Computed values

Crystal; System; Theory; Remark; Result
Ta (single atom) / free-standing pristine 1L 1T-ZrS2; -; rev-vdW-DF2 on r²SCAN+rVV10 geometries; not checked against measurements; activation energy for penetration of the sheet from the site where it lands 1.73 eV
HfO2 in the polar orthorhombic Pca2_1 structure with Y replacing 6.25% and Gd replacing 6.25% of the cations, charge-balanced by vacancies on 3.12% of the O sites; stress-free, one quasi-random Hf28Y2Gd2O62 cell, single domain, axis 1 the long one and 3 along the polarization as counted from fluorite; r²SCAN+rVV10; not checked against measurements; "stiffness matrix element C11 349 GPa; stiffness matrix element C22 382 GPa; stiffness matrix element C33 386 GPa; stiffness matrix element C23 133 GPa; stiffness matrix element C13 118 GPa; stiffness matrix element C12 150 GPa"